Simulation summary

At the PBEsol+D3(BJ) level, Hg₃S₂Te [C2, monoclinic] (P1 ordering, 13% unlike pairs) (remark: doubtful: it includes the strain energy of another functional's geometry) shows a formation energy of -0.2 eV/atom.
According to MACE-MPA-0 (machine-learned potential), SnC [P63mc] has a volume of 16 Å³/atom.
According to CHGNet 0.3.0 (machine-learned potential), Sc₂GaAlN₄ [P3m1, trigonal] (+1.6% isotropic strain within the (0001) plane) has an energy relative to the unstrained cell of 3.940 meV/atom and a mean in-plane stress, positive in tension of 2.867 GPa.
According to r²SCAN, Sb₄SeS [Pc, monoclinic] (cell parameters taken from Bi₄SeS) has a density of states within about 0.4 eV of the Fermi level of 0.466 states/eV per atom.
At the PBEsol level, magnesium metal [R-3m, rhombohedral] shows a lattice constant a of 3.166 Å, a lattice constant c of 23.36 Å, a density of 1.791 g/cm³, a mean distance to the nearest neighbour of 3.166 Å and a shortest distance from Mg to another atom of 3.166 Å. In experiments on Mg (HCP, P63/mmc), the density is 1.74 g/cm³ (298 K).
At the PW91 level, Mg₂Zn₂S₃Se [Amm2, orthorhombic] (-2% isotropic strain within the (100) plane) shows a mean electron effective mass of 0.20 m_e.
According to PBEsol, GeAs2S2Te2 [Imm2] has a formation energy of 0.0 eV/atom.
According to PET-MAD-S 1.6+D3(BJ) (machine-learned potential), W₂Mo₂Se₇Te [P3m1, trigonal] (-4.5% isotropic strain within the (0001) plane) has an energy relative to the unstrained cell of 58.16 meV/atom and a mean in-plane stress, positive in tension of -10.45 GPa.